intermetallic AgCu$_9$(100) [C2/m] (8.1 Å thick film) was studied in PBEsol, where its WF equals 4.43 eV.